With MEAM (force field), we obtain for L12 Ni3Pt in Pm-3m, cubic (+3% uniaxial strain along [110]) an E_strained − E_unstrained of 7.108 meV atom⁻¹ and a uniaxial tensile stress (negative in compression) of 6.041 GPa.
Calculations on WZr2Si2 in P4/mbm, tetragonal (+1.6% biaxial strain in the (001) plane) with PBEsol yield a D(E) averaged from about 0.2 eV below to about 0.2 eV above EF of 0.332 states/eV per atom, an E_strained − E_unstrained of 8.919 meV atom⁻¹ and an average in-plane normal stress (+ tensile, − compressive) of 5.402 GPa.
With PBEsol, we obtain for CuRhTi in Cmcm, orthorhombic a D(E) averaged from about 0.2 eV below to about 0.2 eV above EF of 0.444 states/eV per atom.
Calculations on MnPt4Li3 in Pmmm with PBEsol yield a computed band gap of 0.00 eV.
Calculations on Pt2NiSi2 in P3m1 with PET-OMat-S (machine-learned potential) (remark: without LO-TO splitting) yield a top zone-centre optical mode of 376 cm⁻¹.
Calculations on InAgSr6 in I4/mmm, tetragonal (+1.5% uniaxial strain along [110]) with PBEsol yield a D(E) averaged from about 0.2 eV below to about 0.2 eV above EF of 0.935 states/eV per atom, an E_strained − E_unstrained of 0.573 meV atom⁻¹ and a uniaxial tensile stress (negative in compression) of 0.384 GPa.
With AM05, we obtain for Ga3InAsSb3 in Amm2, orthorhombic a cell volume per atom of 29.1 Å^3/atom.
With HSE06, we obtain for CrRbTeO6 in P312, trigonal (at 5 GPa) a conduction-band effective mass of 4.36 m₀.